With RPBE//r2SCAN+rVV10, we obtain for the reaction N-H* + MoOCl4 → N-MoCl4(OH)* on TiN(111), with a full layer of NH in the places of the next N (0.93 nm² cell) (remark: r2SCAN+rVV10 missed its lab check on barriers; crowded by its periodic images; the adsorbed molecule is an ion) an E_TS − E_IS, with the adsorbed state as initial state (IS) of 1.71 eV. With optB88-vdW//r2SCAN+rVV10, we obtain for the reaction Mo(CO)2(NO)* + H2 → MoH(CO)2(NO)* + H* (with that H on an atom that held the fragment) on methylated amorphous SiO2 (a model of SiOCH), with 2.8 Si-CH3 and 1.4 OH per nm², carrying the product of O-H* + Mo(MeCp)(CO)2(NO) → O-Mo(CO)2(NO)* + MeCpH (in-plane cell area 1.45 nm²) (remark: not checked against measurements; one patch of a glass that a learned potential made; the slab may have a lower form) an E_TS − E_IS, with the adsorbed state as initial state (IS) of 0.98 eV, an E_TS relative to the separated reactants of 0.97 eV and an adsorbed-product state energy with respect to the isolated reactants of 0.81 eV. Calculations on the reaction Mo(CO)6 → Mo(CO)5* + CO on aminated m-HfO2(001) with 3.8 bridging NH2/nm² and 3.8 bridging OH/nm² (in-plane cell area 1.06 nm²) with rev-vdW-DF2//r2SCAN+rVV10 (remark: r2SCAN+rVV10 missed its lab check on barriers; the slab has a lower form) yield an E_TS − E_IS, with the adsorbed state as initial state (IS) of 1.35 eV and an E_TS relative to the separated reactants of 0.92 eV.